compound  theory  remark  log10 of the site-normalized forward rate constant in s⁻¹ at unit coverages, 200 °C  log10 of the site-normalized forward rate constant in s⁻¹ at unit coverages, 300 °C  log10 of the site-normalized forward rate constant in s⁻¹ at unit coverages, 400 °C  log₁₀(k_−1/s⁻¹), reverse step, per site with θ = 1 for each reacting adsorbate, T = 300 °C
MoF5* + Zn* -> MoF4* + ZnF* on Mo (110)  harmonic transition-state theory on optB88-vdW//rev-vdW-DF2  the same calculation in rev-vdW-DF2 missed its lab check on barriers; only an estimate, as no saddle converged  9.2  9.7  10.2  6.4